DFT results

Cu₂Ga₂Te₃S (#8) by r2SCAN+rVV10 => density 5.73 g/cm³, energy above competing phases 53 meV/atom, cohesive energy 3.48 eV/atom
LiNbMoO₆ (#146) by r²SCAN => density 4.57 g/cm³, cohesive energy 5.85 eV/atom
Al₂S₃ (aluminum sulfide) (#167) by r2SCAN+rVV10 => density 2.91 g/cm³, energy above competing phases 28 meV/atom, cohesive energy 4.58 eV/atom [lab value: density 2.36 g/cm³ (γ); Al2S3 (P61): cohesive energy 4.59 eV per atom (heats of formation)]
Rh₂CuTl₂Sn (#65) by r²SCAN => density 11.08 g/cm³, energy above competing phases 143 meV/atom, cohesive energy 3.80 eV/atom, states at Fermi level 0.49 per eV per atom
CuPSe (#20) by r²SCAN => density 4.99 g/cm³, energy above competing phases 40 meV/atom, cohesive energy 3.42 eV/atom
PtInAl (#64) by r²SCAN => density 9.80 g/cm³, energy above competing phases 71 meV/atom, cohesive energy 4.62 eV/atom, states at Fermi level 0.36 per eV per atom
NaAsS2 (Cc) by r2SCAN+rVV10 => density 2.93 g/cm³, energy above competing phases -44 meV/atom, cohesive energy 3.31 eV/atom [lab value: NaAsS2 (monoclinic, P21/c): density 2.86 g/cm³ (directly measured density)]
CsCl-type ZrRh by r²SCAN => density 9.12 g/cm³, energy above competing phases 74 meV/atom, cohesive energy 6.35 eV/atom, states at Fermi level 0.91 per eV per atom
CrP2 (C2/m) by r2SCAN+rVV10 => density 5.07 g/cm³, energy above competing phases 56 meV/atom, cohesive energy 4.00 eV/atom, states at Fermi level 0.20 per eV per atom
CuTaO2F2 (Cmcm) by r²SCAN => density 6.64 g/cm³, cohesive energy 5.77 eV/atom
BaSeS (#5) by r2SCAN+rVV10 => density 4.41 g/cm³, cohesive energy 4.31 eV/atom
AlI3 (Imm2) by r2SCAN+rVV10 => density 4.23 g/cm³, cohesive energy 2.74 eV/atom [lab value: AlI3 (P21/c): density 3.98 g/cm³ (288 to 298 K), cohesive energy 2.46 eV per atom (heats of formation)]
MgZr₂CN₂ (#164) by r²SCAN => density 5.67 g/cm³, energy above competing phases 51 meV/atom, cohesive energy 6.41 eV/atom, states at Fermi level 0.05 per eV per atom
ZnBr2 (P41212) by r²SCAN => density 4.08 g/cm³, energy above competing phases 18 meV/atom, cohesive energy 2.40 eV/atom [lab value: ZnBr2 (I41/acd): density 4.22 g/cm³, cohesive energy 162.6 kcal/mol]
BaB₂O₃F₂ (#157) by r²SCAN => density 4.67 g/cm³, cohesive energy 6.28 eV/atom
In₂ONCl (#166) by r2SCAN+rVV10 => density 5.86 g/cm³, energy above competing phases 55 meV/atom, cohesive energy 3.88 eV/atom
Tc₄Rh₃B₂C₂ (#69) by r²SCAN => density 10.00 g/cm³, energy above competing phases 295 meV/atom, cohesive energy 6.23 eV/atom, states at Fermi level 0.65 per eV per atom
Ti₂CCl₂ (#166) by r2SCAN+rVV10 => density 3.84 g/cm³, energy above competing phases -103 meV/atom, cohesive energy 5.70 eV/atom, states at Fermi level 0.31 per eV per atom
KLi₂As (#59) by r2SCAN+rVV10 => density 2.32 g/cm³, cohesive energy 2.52 eV/atom
(HF)(NF3) (P21) by r2SCAN+rVV10 => density 2.13 g/cm³, energy above competing phases 9 meV/atom, cohesive energy 2.71 eV/atom
LuFe₂B₂ (#139) by r²SCAN => density 9.30 g/cm³, energy above competing phases 43 meV/atom, cohesive energy 5.63 eV/atom, states at Fermi level 0.31 per eV per atom
Y₂AlGe₂ (#127) by r²SCAN => density 5.52 g/cm³, energy above competing phases 24 meV/atom, cohesive energy 4.73 eV/atom, states at Fermi level 0.38 per eV per atom
CsLuS₂ (#164) by r²SCAN => density 5.51 g/cm³, energy above competing phases 37 meV/atom, cohesive energy 4.78 eV/atom
AgIn₃As₂Se₂ (#115) by r2SCAN+rVV10 => density 5.66 g/cm³, energy above competing phases 8 meV/atom, cohesive energy 3.25 eV/atom